Simulation summary

With scalar-relativistic LDA, we obtain for an isolated Ge⁰–Ge⁰ atom pair (lowest-energy state found, with respect to the isolated atoms) (remark: not checked against measurements) a potential energy of interaction with the atoms 0.25 Å apart of 10382.5 eV, a potential energy of interaction with the atoms 0.3 Å apart of 6833.2 eV, a potential energy of interaction with the atoms 0.35 Å apart of 4501.8 eV, a potential energy of interaction with the atoms 0.4 Å apart of 3091.1 eV, a potential energy of interaction with the atoms 0.45 Å apart of 2213.2 eV and a potential energy of interaction with the atoms 0.5 Å apart of 1612.6 eV.

Calculations on an isolated pair of neutral F and Cu atoms (lowest electronic state found, relative to the separate atoms) with scalar-relativistic LDA (remark: not checked against measurements) yield a potential energy of interaction with the atoms 1 Å apart of 27.32 eV, a potential energy of interaction with the atoms 1.1 Å apart of 13.01 eV, a potential energy of interaction with the atoms 1.2 Å apart of 4.490 eV, a potential energy of interaction with the atoms 1.3 Å apart of -0.423 eV, a potential energy of interaction with the atoms 1.4 Å apart of -3.128 eV and a potential energy of interaction with the atoms 1.5 Å apart of -4.511 eV.

With scalar-relativistic PBE0, we obtain for a pair of neutral Rh and W atoms in vacuum (lowest-energy state found, with respect to the isolated atoms) (remark: not checked against measurements) a potential energy of interaction with the atoms 0.9 Å apart of 380.9 eV and a potential energy of interaction with the atoms 1 Å apart of 226.5 eV.

Calculations on an isolated Pd⁰–Pd⁰ atom pair (lowest-energy state found, with respect to the isolated atoms) with scalar-relativistic ωB97M-V (remark: not checked against measurements) yield a potential energy of interaction with the atoms 1.4 Å apart of 36.80 eV, a potential energy of interaction with the atoms 1.5 Å apart of 23.24 eV, a potential energy of interaction with the atoms 1.6 Å apart of 14.59 eV, a potential energy of interaction with the atoms 1.8 Å apart of 5.675 eV, a potential energy of interaction with the atoms 2 Å apart of 1.948 eV and a potential energy of interaction with the atoms 2.2 Å apart of 0.268 eV.